| Formula | Symmetry | Theory | Remark | LiMnZrS4–AgMnZrS4 mixing energy (Imma endmembers as reference) [meV atom⁻¹] |
|---|---|---|---|---|
| LiAgMn2Zr2S8 | Imm2 | LDA | not the ground state; doubtful: it includes the strain energy of another functional's geometry | -0.166 |